{"formula": "gaseous ReO3", "case": "name: rhenium trioxide", "xc": "r²SCAN-D4//ωB97X-D3(BJ)", "ionisation energy (vertical) [eV]": 11.17}
{"formula": "gaseous MnC5O5 in the saturated vapor over solid Mn2(CO)10", "case": "molecular crystal, space group C2/c, 2 formula units per primitive cell", "xc": "r²SCAN-D4//rev-vdW-DF2", "remark": "the same calculation in rev-vdW-DF2 missed its lab check on differences between like compounds; melting and decomposition are ignored; this method overstates metal-organics' vapor pressures, on average over tenfold", "mole fraction x at the 1 Torr vapor-pressure temperature": 1.5e-07}
{"formula": "amorphous InGaZnO4 (cooled at 3 K/ps)", "case": "O atom (bonded to 1 Ga and 3 Zn; 3.88 Å from the defect) at interstitial H (charge +1; as a hydroxyl; nearest metals Ga at 2.4 Å, In at 2.6 Å, Zn at 2.7 Å, Zn at 2.7 Å and Ga at 2.9 Å)", "xc": "LAK on r²SCAN geometries", "remark": "such values missed their lab check; a learned potential made the glass", "C_Q(¹⁷O) [MHz]": -1.74}
{"formula": "a-Al2O3 surface covered with fluorine at 7.2 atoms/nm²", "case": "HfCl4 adsorbed, surface cell area 1.11 nm², p = 10 Pa", "xc": "transition-state theory on ωB97M-V//r²SCAN+rVV10", "remark": "not checked against measurements; includes a rearrangement of the surface; one patch of a glass that a learned potential made; the slab has a lower form", "base-10 logarithm of the equilibrium fractional coverage of the intact adsorbate at 250 °C, without reactions": 0.0}
{"formula": "AlMe2Cl adsorbed on Pt(111), with a quarter layer of O in fcc hollows (2×2)", "case": "adsorbed without dissociation, 0.94/nm²", "xc": "rev-vdW-DF2", "remark": "not checked against measurements; counts from the monomer, though the vapour can be largely dimers; at best metastable, as a reacted form is lower in r2SCAN+rVV10", "binding energy to the surface (negative if bound) [eV]": -1.66}
{"formula": "a free-standing (011) film of 8 cation layers cut from polar orthorhombic (Pca21) ZrO2", "case": "polar axis c, with 1 H2O taken up on each face per 38 Å² cell", "xc": "r²SCAN+rVV10", "remark": "not checked against measurements; it may have no barrier to the lower form; only metastable", "average bond length d_avg of O coordinated to 2 metal atoms at the surface with negative polarization charge [Å]": 2.03, "⟨q_Bader⟩ of O bound to 2 cations at the P− face [e]": -1.27, "average bond length d_avg of O coordinated to 3 metal atoms at the surface with negative polarization charge [Å]": 2.10, "⟨q_Bader⟩ of O bound to 3 cations at the P− face [e]": -1.30, "average length of the bond from OH to its 1 coordinating metal ion at the negative polar termination [Å]": 1.96, "average QTAIM charge of OH with 1 cation neighbor at the surface with negative polarization charge [e]": -0.62}
{"formula": "P at the Σ5 (001) twist grain boundary in bcc Mo", "case": "one solute atom per 0.99 nm²", "xc": "DFT (PBEsol)", "remark": "the same calculation in r2SCAN missed its lab check", "segregation energy at the most stable site, relative to a substitutional site in bulk Mo (negative = favorable segregation) [eV]": -1.51}
{"formula": "fcc Cu Σ9 (114)[1-10] symmetrical tilt grain boundary containing Co", "case": "substitutional solute on the Cu site, 3.69 atoms nm⁻²", "xc": "LDA + Landauer transport", "remark": "the same calculation in r2SCAN missed its lab check on pure metals' clean boundaries; a lower structure may exist; the solute hardly binds there; the solute's site lies off the boundary plane; the functionals differ widely on the added resistance; what a magnetic solute adds depends strongly on the functional; may not be converged", "specific resistance for spin-up electrons [fΩ m²]": 0.278, "spin-down specific resistance [fΩ m²]": 1.00}